Computed values

Q: What does DFT-r2SCAN give for monoclinic potassium tin oxide (K2Sn2O5) in C2/m?
A: The effective mass of electrons is 0.36 m0.

Task: estimate the DFT-PBEsol result for monoclinic Mn-Ru-Co compound MnRu2Co3 in C2/m (remark: doubtful).
Answer: mean distance d_avg of the 8 nearest atoms from the Ru site 2.508 angstrom

Task: estimate the MACE-MPA-0 (machine-learned potential) result for trigonal scandium titanium lead nitride (ScTiPbN) in P-3m1 (P-3m1 configuration, 17% heteroatomic pairs).
Answer: relative energy vs. the P-3m1 ordering with 0% heteroatomic pairs -14.63 meV/atom

Task: estimate the N12-SX result for tetragonal Y-Hg-In compound Y2Hg2In in P4/mbm.
Answer: average DOS within approximately ±0.2 eV of the Fermi level 0.446 states/eV per atom

Task: estimate the rev-vdW-DF2 result for monoclinic platinum niobium telluride (PtNb2Te6) in C2/m.
Answer: atomic volume 26.3 Å³ per atom

Task: estimate the DFT-r2SCAN result for cubic molybdenum iridium nickel silicide (Mo2IrNiSi2) in F-43m.
Answer: average DOS within approximately ±0.4 eV of the Fermi level 0.918 states/eV per atom

Task: estimate the optB88-vdW result for rhombohedral TlSiP in R3m.
Answer: elastic constant C44 26.04 GPa, Hill-averaged Poisson ratio 0.264, speed of sound (longitudinal, polycrystalline) 4.084 km s⁻¹, transverse acoustic velocity vT in polycrystalline form 2.314 km s⁻¹ and Debye temperature (elastic) 259.6 K

Q: What does rev-vdW-DF2 give for rhombohedral NbP6O12 in R-3 (+2.4% biaxial strain in (0001), no Poisson relaxation)?
A: The average DOS within approximately ±0.4 eV of the Fermi level is 0.286 states/eV per atom, the E_strained − E_unstrained is 1.070 meV/atom and the mean biaxial stress (tension positive) is 0.763 GPa.